Calculated properties

Calculations on GeSb2Te4 (Pbam, orthorhombic) with r²SCAN + SOC (remark: The undoped crystal's own electrons and holes change the coefficient by 10 μV/K or more up to 10¹⁸ per cm³ at 300 K, up to 10²⁰ at 600 K and up to 10²⁰ at 900 K, and the second set's often at heavier doping and lower temperature too. Those values, of which some even have their sign reversed, hang on the gap, and on giving electrons and holes the same relaxation time. r2SCAN usually makes a gap too narrow. HSE06 gives these bands a gap of 0.38 eV) yield a undoped Seebeck coefficient (300 K) of -22 μV/K, a undoped Seebeck coefficient (600 K) of -18 μV/K and a undoped Seebeck coefficient (900 K) of -23 μV/K. Calculations on CaScF5 (C2/c) with HSE06 yield an electronic permittivity of 2.02, a refractive index of 1.42, a birefringence of 0.032, a reflectance below the gap of 0.030 and an electronic polarisability of 6.54 Å³ per formula unit.